Calculated properties

crystal & space group & case & theory & Ru-P distance (in the most stable configuration found) [Å] \\
\hline
Cu & Fm-3m & Ru-P pair (Ru on Cu's site and P on Cu's site), 108-site supercell & r2SCAN & 2.33 \\